DFT results

| compound | space group | theory | surface energy [J/m²] |
|---|---|---|---|
| monoclinic Sr2CaWO6(10-2) surface | No. 14 | r2SCAN meta-GGA | 1.20 |